Calculated properties

1. Hf2TiTe6 [C2/m]: r²SCAN+D3(BJ) mean distance from the Te site to its 3 nearest neighbours 2.841 Å